formula & symmetry & case & method & remark & result \\
\hline
NaAgF$_{2}$ & C2/m, No. 12 & (1 0 0) surface, 5.4 Å thick film & HSE06 & - & CBM depth below vacuum 2.9 eV \\
Cr$_{2}$Al & P$\bar{3}$m1, No. 164 & (10$\bar{1}$0) surface, 7.0 Å thick film & HISS & - & DOS within ~0.2 eV of E$_{F}$ 0.584 states/eV per atom \\
Co$_{3}$Ni$_{2}$O$_{8}$ & C2/m, No. 12 & (1 0 0) surface, 8.9 Å thick film & r2SCAN & - & theoretical energy gap 0.0 eV \\
HfRh$_{6}$Sb & P4/mmm, No. 123 & neutral interstitial C, 32 atoms/cell & r2SCAN+SOC & - & DOS within ~0.4 eV of E$_{F}$ 0.640 states/eV per atom \\
LiTaIrAl & F$\bar{4}$3m, No. 216 & neutral Ir monovacancy, 32-site supercell, all Δμ = 0 relative to the elemental phases & PBEsol & - & formation energy E$_{f}$ 6.1 eV \\
Pb3Sn2SSe4 & I4/mmm & neutral Pb-on-Sn antisite, 30-atom cell, from the pure elements & r2SCAN+rVV10 & doubtful: the cells may differ in a second way, such as a distortion that only some of them made, so their differences needn't come from the stated change & formation energy E$_{f}$ -0.5 eV \\
UPdIn & P31m, No. 157 & neutral U monovacancy, 27 atoms/cell & rVV10 & - & DOS within ~0.4 eV of E$_{F}$ 1.681 states/eV per atom; degree of spin polarisation around E$_{F}$ 59.93 %; total spin magnetic moment of the cell 18.6 Bohr magnetons; highest spin moment of any atom 2.113 Bohr magnetons \\
Zn$_{7}$S$_{3}$Se$_{4}$ & R3m, No. 160 & Cl substituting for Se (site 2 of 4), site fraction 1/12 & r2SCAN & - & substitution energy 1.6 eV \\
Na2NiPbO4 & P2/m & - & r2SCAN & - & cell parameter a 5.441 Å; b 3.235 Å; unit-cell edge length c 5.671 Å; conventional unit cell angle β 108.1 ° \\
Mg2Pd3Cu3 & Pmmm & neutral Cu-on-Mg antisite, 32-atom cell & r2SCAN & - & DOS within ~0.4 eV of E$_{F}$ 0.265 states/eV per atom \\
Al$_{3}$B$_{5}$N$_{5}$P$_{3}$ & Cm, No. 8 & freestanding sheet, 1 ML & rVV10 & doubtful & CBM depth below vacuum 4.0 eV \\
cesium hexabromouranate(IV) (Cs2UBr6) & Fm-3m & (111) slab, t_film = 12.7 Å & r2SCAN & - & highest spin moment of any atom 2.086 Bohr magnetons \\